First-principles data

r2SCAN with half a core hole predicts that an O atom (neighbours Ga at 1.83 Å (which has 5 O), Ga at 1.83 Å (5 O), Ga at 2.04 Å (5 O)) in amorphous In-Ga mixed oxide with a molar In-to-Ga ratio of 1:5 (defect-free, quenched sample 3, 1 eV broadening, energy scale calibrated to ZnO's measured peak) (remark: such values missed their lab check; a learned potential made the glass) has an O K-edge absorption onset at a cross section of 0.25 Mb of 532.80 eV, an O K-edge XAS intensity-weighted average energy (IWAE, 528–548 eV) of 539.41 eV, an energy position of peak 1 of 3 in the O K-edge X-ray absorption near-edge structure of 535.4 eV, an O K-edge absorption peak energy (2nd of 3 peaks) of 540.6 eV and an O K-edge absorption peak energy (3rd of 3 peaks) of 544.4 eV.